With HSE06-D3(BJ)//r2SCAN+rVV10, we obtain for the reaction O-GaEt2* + H2O → O-GaEt(OH)* + C2H6 (co-reactant's ligand exchange; following O-H* + GaEt3 → O-GaEt2* + C2H6; the grafted Ga is bonded to one O and one OH of the surface) on hydroxylated Al2O3(0001) of the α phase, with 15.3 bridging OH groups per nm² (1.37 nm² surface cell) an energy of the slab's lowest unoccupied state relative to the vacuum level after reaction and removal of any gas-phase product of -0.89 eV.

With HSE06-D3(BJ)//r2SCAN+rVV10, we obtain for the reaction Si-O-H* + InMe3 → Si-O-InMe2* + CH4 (next cycle's ligand exchange; following O-H* + SiCl4 → O-SiCl3* + HCl and then O-SiCl3* + H2O → O-SiCl2(OH)* + HCl and then O-SiCl2(OH)* + H2O → O-SiCl(OH)2* + HCl and then O-SiCl(OH)2* + H2O → O-Si(OH)3* + HCl; the grafted Si is bonded to one O of the surface) on α-cristobalite SiO2(101) with 4.9 single silanols per nm² (1.63 nm² cell) an energy of the slab's lowest unoccupied state relative to the vacuum level after reaction and removal of any gas-phase product of -1.54 eV.